Simulation summary

## ordered Hf0.5Zr0.5STe0.5Se0.5, two-dimensional (2D) nanosheet
AM05 results
remark: doubtful: it includes the strain energy of another functional's geometry
alloy formation energy referenced to the corresponding HfZrS2Se2 and HfZrS2Te2 sheets: 6.190 meV/atom